Q: What does r2SCAN give for Ba2Mg4ZnIn3 (space group P-4m2)?
A: The ⟨V_Bader⟩(Ba) is 30.9 Å3, the ⟨V_Bader⟩(Mg) is 10.8 Å3, the ⟨V_Bader⟩(Zn) is 34.6 Å3 and the ⟨V_Bader⟩(In) is 50.8 Å3.

Task: estimate the r2SCAN result for Y5Ru4Pt (space group P4/mmm).
Answer: Y 4d contribution to N(EF) in states per eV per Y atom 0.36, Ru 4d contribution to N(EF) in states per eV per Ru atom 0.46 and Pt 5d contribution to N(EF) in states per eV per Pt atom 0.11

Task: estimate the r2SCAN result for Sr2MgPd4Si3 (space group P-4m2).
Answer: wavelength of the dip in reflectivity 390 nm and reflectance at the dip 34 %

Task: estimate the r2SCAN result for melilite-type Sr2MnGe2OS6.
Answer: B/G ratio 2.26, compressional wave velocity 4.62 km s⁻¹, S-wave velocity VS 2.44 km s⁻¹, Debye velocity 2.73 km s⁻¹, θ_Debye 283 K and minimum lattice thermal conductivity κ_min 0.64 W/mK

Task: estimate the r2SCAN result for LaIr3Cu2 (space group P6/mmm).
Answer: absolute value of the spin moment μS at the Ir site (SOC included) 0.04 Bohr magnetons

Task: estimate the r2SCAN result for Hf6CoP2 (space group P-62m).
Answer: intraband plasma frequency 3.58 eV, Fermi velocity vF (rms) 3.94 ×10⁵ m/s, figure of merit ρ0λ 15.3 ×10⁻¹⁶ Ω m², min. plasma freq. 2.13 eV, largest principal plasma frequency 5.42 eV and figure of merit ρλ along the optimal transport axis 6.86 ×10⁻¹⁶ Ω m²

Q: What does r2SCAN+rVV10 give for C16H10F8I2O3S (space group P-1)?
A: The principal component of the electric field gradient at the sulfur site is -20.7 ×10²¹ V/m², the η of the EFG at S is 0.44, the magnitude of CQ(S) is 34.7 MHz and the highest S NQR frequency is 17.9 MHz.

Task: estimate the r2SCAN result for Rh2SnP (space group Pmmn).
Answer: ε″ (interband, 0.5 eV) 24, ε″ (interband, 0.75 eV) 17, ε″ (interband, 1 eV) 24, ε″ (interband, 1.25 eV) 29, ε″ (interband, 1.5 eV) 23 and ε″ (interband, 2 eV) 18